{"compound": "SrSc2F8", "space_group": "C2/m", "system": "interstitial Sr", "method": "r2SCAN with HSE06 band edges", "remark": "further charges may be stable", "unpaired-spin count for q = +2": 0.00, "unpaired-spin count for q = +1": 1}